Computed values

[r²SCAN, without spin-orbit coupling, over all directions] monoclinic BeNa2SiSe4 (space group C2/c): electron effective mass = 0.65 m₀
[r²SCAN+rVV10] trigonal Cs3KTe2O6 (space group P-3m1): electron effective mass = 1.47 m₀